{"compound": "AlGa₈Pd₆", "space_group": "R-3", "method": "MACE-MPA-0 (machine-learned potential)", "lowest zone-centre optic mode frequency (negative when imaginary) [cm⁻¹]": 50.89}